{"compound": "NaSmTe2", "space_group": "R-3m", "method": "HSE", "undoped conductivity over relaxation time (900 K) [×10¹⁸ per Ω m s]": 0.00027}
{"compound": "Bi2Se2S", "space_group": "R3m", "method": "HSE06 + SOC", "undoped conductivity over relaxation time (a, 300 K) [×10¹⁸ per Ω m s]": 0.00083, "undoped conductivity over relaxation time (a, 600 K) [×10¹⁸ per Ω m s]": 0.12, "undoped conductivity over relaxation time (a, 900 K) [×10¹⁸ per Ω m s]": 0.84, "undoped conductivity over relaxation time (c, 300 K) [×10¹⁸ per Ω m s]": 0.00023, "undoped conductivity over relaxation time (c, 600 K) [×10¹⁸ per Ω m s]": 0.027, "undoped conductivity over relaxation time (c, 900 K) [×10¹⁸ per Ω m s]": 0.18}
{"compound": "Rb2PtAs2", "space_group": "Cmcm", "method": "r²SCAN + SOC", "remark": "The undoped crystal's own electrons and holes change the coefficient by 10 μV/K or more up to 10¹⁹ per cm³ at 600 K and up to 10²⁰ at 900 K, and the second set's often at heavier doping and lower temperature too. Those values, of which some even have their sign reversed, hang on the gap, and on giving electrons and holes the same relaxation time. r2SCAN usually makes a gap too narrow. HSE06 gives these bands a gap of 1.15 eV", "undoped conductivity over relaxation time (c, 300 K) [×10¹⁸ per Ω m s]": 0.00027, "undoped conductivity over relaxation time (c, 600 K) [×10¹⁸ per Ω m s]": 0.18, "undoped conductivity over relaxation time (c, 900 K) [×10¹⁸ per Ω m s]": 1.7}
{"compound": "HfIr3B4", "space_group": "P63/m", "method": "HSE06 + SOC", "undoped conductivity over relaxation time (a, 300 K) [×10¹⁸ per Ω m s]": 91, "undoped conductivity over relaxation time (a, 600 K) [×10¹⁸ per Ω m s]": 84, "undoped conductivity over relaxation time (a, 900 K) [×10¹⁸ per Ω m s]": 78, "undoped conductivity over relaxation time (c, 300 K) [×10¹⁸ per Ω m s]": 240, "undoped conductivity over relaxation time (c, 600 K) [×10¹⁸ per Ω m s]": 240, "undoped conductivity over relaxation time (c, 900 K) [×10¹⁸ per Ω m s]": 240}
{"compound": "Cu4Mo5O17", "space_group": "P-1", "method": "HSE06 + SOC", "remark": "The electrons are so heavy that they may hop rather than move in bands, which the calculation assumes", "undoped conductivity over relaxation time (best conducting, 900 K) [×10¹⁸ per Ω m s]": 0.00019, "undoped conductivity over relaxation time (second, 900 K) [×10¹⁸ per Ω m s]": 0.00013, "undoped conductivity over relaxation time (third, 900 K) [×10¹⁸ per Ω m s]": 0.00011}
{"compound": "Hg5SeS4", "space_group": "P3m1", "method": "r²SCAN + SOC", "remark": "The undoped crystal's own electrons and holes change the coefficient by 10 μV/K or more up to 10¹⁹ per cm³ at 300 K, up to 10²⁰ at 600 K and up to 10²⁰ at 900 K, and the second set's often at heavier doping and lower temperature too. Those values, of which some even have their sign reversed, hang on the overlap, and on giving electrons and holes the same relaxation time. r2SCAN can close a real gap. HSE06 gives these bands a gap of 0.06 eV", "undoped conductivity over relaxation time (a, 300 K) [×10¹⁸ per Ω m s]": 0.88, "undoped conductivity over relaxation time (a, 600 K) [×10¹⁸ per Ω m s]": 2.4, "undoped conductivity over relaxation time (a, 900 K) [×10¹⁸ per Ω m s]": 4.1}
{"compound": "BaNiC2", "space_group": "Amm2", "method": "r²SCAN + SOC", "remark": "The undoped crystal's own electrons and holes change the coefficient by 10 μV/K or more up to 10¹⁸ per cm³ at 300 K, up to 10²⁰ at 600 K and up to 10²⁰ at 900 K, and the second set's often at heavier doping and lower temperature too. Those values, of which some even have their sign reversed, hang on the gap, and on giving electrons and holes the same relaxation time. r2SCAN usually makes a gap too narrow. HSE06 gives these bands a gap of 0.77 eV", "undoped conductivity over relaxation time (a, 300 K) [×10¹⁸ per Ω m s]": 0.0033, "undoped conductivity over relaxation time (a, 600 K) [×10¹⁸ per Ω m s]": 0.28, "undoped conductivity over relaxation time (a, 900 K) [×10¹⁸ per Ω m s]": 1.6, "undoped conductivity over relaxation time (b, 300 K) [×10¹⁸ per Ω m s]": 0.0041, "undoped conductivity over relaxation time (b, 600 K) [×10¹⁸ per Ω m s]": 0.37, "undoped conductivity over relaxation time (b, 900 K) [×10¹⁸ per Ω m s]": 2.2}
{"compound": "PdSO4", "space_group": "C2/c", "method": "r²SCAN + SOC", "remark": "The undoped crystal's own electrons and holes change the coefficient by 10 μV/K or more up to 10¹⁸ per cm³ at 900 K, and the second set's often at heavier doping and lower temperature too. Those values hang on the gap, and on giving electrons and holes the same relaxation time. r2SCAN usually makes a gap too narrow. HSE06 gives these bands a gap of 3.15 eV; The holes are so heavy that they may hop rather than move in bands, which the calculation assumes", "undoped conductivity over relaxation time (best conducting, 900 K) [×10¹⁸ per Ω m s]": 0.0021, "undoped conductivity over relaxation time (second, 900 K) [×10¹⁸ per Ω m s]": 0.0014, "undoped conductivity over relaxation time (third, 900 K) [×10¹⁸ per Ω m s]": 0.00068}
{"compound": "Ba8As5F", "space_group": "I-4", "method": "HSE06 + SOC", "undoped conductivity over relaxation time (900 K) [×10¹⁸ per Ω m s]": 0.00091}
{"compound": "Ba2CaP2", "space_group": "P21/c", "method": "r²SCAN + SOC", "undoped conductivity over relaxation time (best conducting, 900 K) [×10¹⁸ per Ω m s]": 0.00024, "undoped conductivity over relaxation time (second, 900 K) [×10¹⁸ per Ω m s]": 9.6e-05, "undoped conductivity over relaxation time (third, 900 K) [×10¹⁸ per Ω m s]": 8.5e-05}
{"compound": "RbBa4Sb3O", "space_group": "I4/mcm", "method": "HSE06 + SOC", "undoped conductivity over relaxation time (a, 900 K) [×10¹⁸ per Ω m s]": 0.0026, "undoped conductivity over relaxation time (c, 900 K) [×10¹⁸ per Ω m s]": 0.00024}
{"compound": "CdZnO2", "space_group": "Pna21", "method": "r²SCAN + SOC", "remark": "The undoped crystal's own electrons and holes change the coefficient by 10 μV/K or more up to 10¹⁹ per cm³ at 600 K and up to 10²⁰ at 900 K, and the second set's often at heavier doping and lower temperature too. Those values, of which some even have their sign reversed, hang on the gap, and on giving electrons and holes the same relaxation time. r2SCAN usually makes a gap too narrow. HSE06 gives these bands a gap of 1.59 eV", "undoped conductivity over relaxation time (300 K) [×10¹⁸ per Ω m s]": 0.00024, "undoped conductivity over relaxation time (600 K) [×10¹⁸ per Ω m s]": 0.067, "undoped conductivity over relaxation time (900 K) [×10¹⁸ per Ω m s]": 0.52}
{"compound": "Ba2InSbS5", "space_group": "Cmc21", "method": "r²SCAN + SOC", "undoped conductivity over relaxation time (a, 900 K) [×10¹⁸ per Ω m s]": 0.0025, "undoped conductivity over relaxation time (b, 900 K) [×10¹⁸ per Ω m s]": 0.00016, "undoped conductivity over relaxation time (c, 900 K) [×10¹⁸ per Ω m s]": 0.00062}
{"compound": "Ag2In2GeSe6", "space_group": "Cc", "method": "HSE06 + SOC", "undoped conductivity over relaxation time (best conducting, 900 K) [×10¹⁸ per Ω m s]": 0.0018, "undoped conductivity over relaxation time (second, 900 K) [×10¹⁸ per Ω m s]": 0.0016, "undoped conductivity over relaxation time (third, 900 K) [×10¹⁸ per Ω m s]": 0.0015}
{"compound": "Sr3GeO", "space_group": "Imma", "method": "r²SCAN + SOC", "remark": "The undoped crystal's own electrons and holes change the coefficient by 10 μV/K or more up to 10¹⁸ per cm³ at 600 K and up to 10¹⁹ at 900 K, and the second set's often at heavier doping and lower temperature too. Those values hang on the gap, and on giving electrons and holes the same relaxation time. r2SCAN usually makes a gap too narrow. HSE06 gives these bands a gap of 0.56 eV", "undoped conductivity over relaxation time (c, 300 K) [×10¹⁸ per Ω m s]": 0.00049, "undoped conductivity over relaxation time (c, 600 K) [×10¹⁸ per Ω m s]": 0.071, "undoped conductivity over relaxation time (c, 900 K) [×10¹⁸ per Ω m s]": 0.50}
{"compound": "Ag3Sc(AsO4)2", "space_group": "C2/m", "method": "r²SCAN + SOC", "remark": "The undoped crystal's own electrons and holes change the coefficient by 10 μV/K or more up to 10¹⁸ per cm³ at 900 K, and the second set's often at heavier doping and lower temperature too. Those values hang on the gap, and on giving electrons and holes the same relaxation time. r2SCAN usually makes a gap too narrow. HSE06 gives these bands a gap of 2.61 eV; The holes are so heavy that they may hop rather than move in bands, which the calculation assumes", "undoped conductivity over relaxation time (900 K) [×10¹⁸ per Ω m s]": 0.0027}
{"compound": "tetragonal Pb3O4", "method": "r²SCAN + SOC", "undoped conductivity over relaxation time (900 K) [×10¹⁸ per Ω m s]": 0.00091}
{"compound": "TlTbSe2", "space_group": "R-3m", "method": "r²SCAN + SOC", "undoped conductivity over relaxation time (a, 900 K) [×10¹⁸ per Ω m s]": 0.0015, "undoped conductivity over relaxation time (c, 900 K) [×10¹⁸ per Ω m s]": 0.0023}
{"compound": "TaSe3", "space_group": "P21/m", "method": "HSE06 + SOC", "undoped conductivity over relaxation time (best conducting, 300 K) [×10¹⁸ per Ω m s]": 9.0, "undoped conductivity over relaxation time (best conducting, 600 K) [×10¹⁸ per Ω m s]": 16, "undoped conductivity over relaxation time (best conducting, 900 K) [×10¹⁸ per Ω m s]": 23, "undoped conductivity over relaxation time (second, 300 K) [×10¹⁸ per Ω m s]": 3.3, "undoped conductivity over relaxation time (second, 600 K) [×10¹⁸ per Ω m s]": 5.9, "undoped conductivity over relaxation time (second, 900 K) [×10¹⁸ per Ω m s]": 8.2}
{"compound": "Sr2ScTaS6", "space_group": "P21/c", "method": "HSE06 + SOC", "undoped conductivity over relaxation time (best conducting, 900 K) [×10¹⁸ per Ω m s]": 0.00045, "undoped conductivity over relaxation time (second, 900 K) [×10¹⁸ per Ω m s]": 0.00035, "undoped conductivity over relaxation time (third, 900 K) [×10¹⁸ per Ω m s]": 0.00032}
{"compound": "K2TiS3", "space_group": "C2/c", "method": "r²SCAN + SOC", "undoped conductivity over relaxation time (900 K) [×10¹⁸ per Ω m s]": 0.0022}
{"compound": "Ag2CdGeO4", "space_group": "I-4", "method": "HSE06 + SOC", "undoped conductivity over relaxation time (600 K) [×10¹⁸ per Ω m s]": 0.0014, "undoped conductivity over relaxation time (900 K) [×10¹⁸ per Ω m s]": 0.037}
{"compound": "ScZn3P3", "space_group": "P63/mmc", "method": "r²SCAN + SOC", "remark": "The undoped crystal's own electrons and holes change the coefficient by 10 μV/K or more up to 10¹⁹ per cm³ at 600 K and up to 10²⁰ at 900 K, and the second set's often at heavier doping and lower temperature too. Those values hang on the gap, and on giving electrons and holes the same relaxation time. r2SCAN usually makes a gap too narrow. HSE06 gives these bands a gap of 0.74 eV", "undoped conductivity over relaxation time (300 K) [×10¹⁸ per Ω m s]": 0.011, "undoped conductivity over relaxation time (600 K) [×10¹⁸ per Ω m s]": 0.58, "undoped conductivity over relaxation time (900 K) [×10¹⁸ per Ω m s]": 2.6}
{"compound": "Cu2ScGaO4", "space_group": "P-3m1", "method": "r²SCAN + SOC", "remark": "The undoped crystal's own electrons and holes change the coefficient by 10 μV/K or more up to 10¹⁸ per cm³ at 900 K, and the second set's often at heavier doping and lower temperature too. Those values hang on the gap, and on giving electrons and holes the same relaxation time. r2SCAN usually makes a gap too narrow. HSE06 gives these bands a gap of 2.50 eV", "undoped conductivity over relaxation time (a, 900 K) [×10¹⁸ per Ω m s]": 0.0045, "undoped conductivity over relaxation time (c, 900 K) [×10¹⁸ per Ω m s]": 0.0024}
{"compound": "Rh3InSnSe2", "space_group": "R-3m", "method": "r²SCAN + SOC", "remark": "The undoped crystal's own electrons and holes change the coefficient by 10 μV/K or more up to 10²⁰ per cm³ at 300 K, up to 10²¹ at 600 K and up to 10²¹ at 900 K, and the second set's often at heavier doping and lower temperature too. Those values, of which some even have their sign reversed, hang on the overlap, and on giving electrons and holes the same relaxation time. r2SCAN can close a real gap. HSE06 gives these bands no gap", "undoped conductivity over relaxation time (a, 300 K) [×10¹⁸ per Ω m s]": 61, "undoped conductivity over relaxation time (a, 600 K) [×10¹⁸ per Ω m s]": 66, "undoped conductivity over relaxation time (a, 900 K) [×10¹⁸ per Ω m s]": 73, "undoped conductivity over relaxation time (c, 300 K) [×10¹⁸ per Ω m s]": 55, "undoped conductivity over relaxation time (c, 600 K) [×10¹⁸ per Ω m s]": 60, "undoped conductivity over relaxation time (c, 900 K) [×10¹⁸ per Ω m s]": 70}
{"compound": "Cd2ZnO3", "space_group": "Imm2", "method": "r²SCAN + SOC", "remark": "The undoped crystal's own electrons and holes change the coefficient by 10 μV/K or more up to 10¹⁸ per cm³ at 300 K, up to 10²⁰ at 600 K and up to 10²⁰ at 900 K, and the second set's often at heavier doping and lower temperature too. Those values, of which some even have their sign reversed, hang on the gap, and on giving electrons and holes the same relaxation time. r2SCAN usually makes a gap too narrow. HSE06 gives these bands a gap of 1.25 eV", "undoped conductivity over relaxation time (300 K) [×10¹⁸ per Ω m s]": 0.035, "undoped conductivity over relaxation time (600 K) [×10¹⁸ per Ω m s]": 0.65, "undoped conductivity over relaxation time (900 K) [×10¹⁸ per Ω m s]": 2.0}
{"compound": "marcasite-type CoAs2", "method": "HSE06 + SOC", "undoped conductivity over relaxation time (a, 300 K) [×10¹⁸ per Ω m s]": 150, "undoped conductivity over relaxation time (a, 600 K) [×10¹⁸ per Ω m s]": 150, "undoped conductivity over relaxation time (a, 900 K) [×10¹⁸ per Ω m s]": 160, "undoped conductivity over relaxation time (b, 300 K) [×10¹⁸ per Ω m s]": 120, "undoped conductivity over relaxation time (b, 600 K) [×10¹⁸ per Ω m s]": 120, "undoped conductivity over relaxation time (b, 900 K) [×10¹⁸ per Ω m s]": 120}
{"compound": "half-Heusler ZrNiSn", "space_group": "F-43m", "method": "HSE06 + SOC", "undoped conductivity over relaxation time (300 K) [×10¹⁸ per Ω m s]": 7.3e-05, "undoped conductivity over relaxation time (600 K) [×10¹⁸ per Ω m s]": 0.055, "undoped conductivity over relaxation time (900 K) [×10¹⁸ per Ω m s]": 0.63}
{"compound": "Cu2CdSiTe2S2", "space_group": "Fmm2", "method": "r²SCAN + SOC", "remark": "The undoped crystal's own electrons and holes change the coefficient by 10 μV/K or more up to 10¹⁸ per cm³ at 600 K and up to 10¹⁹ at 900 K, and the second set's often at heavier doping and lower temperature too. Those values, of which some even have their sign reversed, hang on the gap, and on giving electrons and holes the same relaxation time. r2SCAN usually makes a gap too narrow. HSE06 gives these bands a gap of 1.14 eV", "undoped conductivity over relaxation time (600 K) [×10¹⁸ per Ω m s]": 0.013, "undoped conductivity over relaxation time (900 K) [×10¹⁸ per Ω m s]": 0.21}
{"compound": "Ag2BiO3", "space_group": "Pnn2", "method": "HSE06 + SOC", "undoped conductivity over relaxation time (a, 900 K) [×10¹⁸ per Ω m s]": 0.00047, "undoped conductivity over relaxation time (b, 900 K) [×10¹⁸ per Ω m s]": 0.0010, "undoped conductivity over relaxation time (c, 900 K) [×10¹⁸ per Ω m s]": 0.00064}
{"compound": "ScNbIr2Sb2", "space_group": "Pmn21", "method": "HSE06 + SOC", "undoped conductivity over relaxation time (a, 600 K) [×10¹⁸ per Ω m s]": 0.00083, "undoped conductivity over relaxation time (a, 900 K) [×10¹⁸ per Ω m s]": 0.032, "undoped conductivity over relaxation time (b, 600 K) [×10¹⁸ per Ω m s]": 0.00015, "undoped conductivity over relaxation time (b, 900 K) [×10¹⁸ per Ω m s]": 0.0052, "undoped conductivity over relaxation time (c, 600 K) [×10¹⁸ per Ω m s]": 0.00066, "undoped conductivity over relaxation time (c, 900 K) [×10¹⁸ per Ω m s]": 0.025}
{"compound": "MgHgSe2", "space_group": "Cm", "method": "HSE06 + SOC", "undoped conductivity over relaxation time (900 K) [×10¹⁸ per Ω m s]": 0.00071}